Calculated properties

formula & theory & r(Zr-Cl), leaving ligand, reactant geometry [Å] & total WMBO to the leaving ligand & relaxed force constant of the cleaved bond, before cleavage [N/m] & total Bader charge of the departing ligand in the reactant complex [e] & vertical bond dissociation energy, electronic energy only [kJ mol⁻¹] \\
\hline
gas-phase reaction ZrEtCl3 → ZrEtCl2 + Cl & PBE0-D3(BJ) & 2.334 & 1.02 & 230 & -0.62 & 523 \\
gas-phase reaction ZrCl3(NEtMe) → ZrCl2(NEtMe) + Cl & PBE0-D3(BJ) & 2.357 & 0.94 & 216 & -0.65 & 517 \\